Computed values

Compound & Space group & Case & Functional & Remark & Result \\
\hline
α-Al2O3 & R-3c & Ca on Al's site next to Mg on Al's site, in its lowest form at each charge & HSE & the pair may not be bound; the supercell may bias an open shell's anisotropy; not checked against measurements & CTL (-1/-2) referenced to the valence band edge, cell volume changed hydrostatically by -1.5% 1.823 eV; CTL (-1/-2) referenced to the valence band edge, cell volume changed hydrostatically by +1.5% 1.770 eV; ε(-1/-2) − E_VBM at -2% biaxial (001) strain 1.878 eV; ε(-1/-2) − E_VBM at +2% biaxial (001) strain 1.513 eV; (-1/-2) charge transition level above the VBM at -1% strain under uniaxial stress along [100], most favorable defect orientation 1.827 eV; (-1/-2) charge transition level above the VBM at +1% strain under uniaxial stress along [100], most favorable defect orientation 1.776 eV \\
quartz (O₂Si) & P3₂21, trigonal & C_O-C_O pair, in its lowest form at each charge & HSE & the supercell may bias an open shell's anisotropy; depends on the cell's size; not checked against measurements & CTL (0/-1) referenced to the valence band edge, cell volume changed hydrostatically by -1.5% 5.885 eV; CTL (0/-1) referenced to the valence band edge, cell volume changed hydrostatically by +1.5% 5.840 eV; ε(0/-1) − E_VBM at -2% biaxial (001) strain 5.932 eV; ε(0/-1) − E_VBM at +2% biaxial (001) strain 5.786 eV; (0/-1) charge transition level above the VBM at -1% strain under uniaxial stress along [100], most favorable defect orientation 5.881 eV; (0/-1) charge transition level above the VBM at +1% strain under uniaxial stress along [100], most favorable defect orientation 5.836 eV \\
GaN & - & As_N-Fe_Ga pair, in its lowest form at each charge & HSE & not checked against measurements & CTL (+1/0) referenced to the valence band edge, cell volume changed hydrostatically by -1.5% 1.211 eV; CTL (+1/0) referenced to the valence band edge, cell volume changed hydrostatically by +1.5% 1.150 eV; ε(+1/0) − E_VBM at -2% biaxial (001) strain 1.005 eV; ε(+1/0) − E_VBM at +2% biaxial (001) strain 1.190 eV; (+1/0) charge transition level above the VBM at -1% strain under uniaxial stress along [100], most favorable defect orientation 1.115 eV; (+1/0) charge transition level above the VBM at +1% strain under uniaxial stress along [100], most favorable defect orientation 1.170 eV \\
diamond cubic Si & Fd-3m & Pt on Si's site next to S on Si's site, in its lowest form at each charge & HSE & the spin is unsure & CTL (+1/0) referenced to the valence band edge, cell volume changed hydrostatically by -1.5% 0.696 eV; CTL (+1/0) referenced to the valence band edge, cell volume changed hydrostatically by +1.5% 0.706 eV; defect level (+1/0) above Ev with -2% biaxial strain in the (001) plane, in the energetically preferred orientation 0.694 eV; defect level (+1/0) above Ev with +2% biaxial strain in the (001) plane, in the energetically preferred orientation 0.643 eV; (+1/0) charge transition level above the VBM at -1% strain under uniaxial stress along [110], most favorable defect orientation 0.691 eV; (+1/0) charge transition level above the VBM at +1% strain under uniaxial stress along [110], most favorable defect orientation 0.681 eV \\